Simulation summary

According to PBEsol, the 180° domain wall on the (100) plane in tetragonal KNbO3 (at -2% biaxial strain perpendicular to the polar axis) (remark: the same calculation in r2SCAN+rVV10 missed its lab check) has a wall width 2ξ of a tanh profile of 2.0 Å.

According to r²SCAN+rVV10, a 180° domain wall lying on (10-10) in R3c LiNbO3 (X wall, +3% biaxial strain in the (0001) plane) has a wall width 2ξ of a tanh profile of 2.3 Å.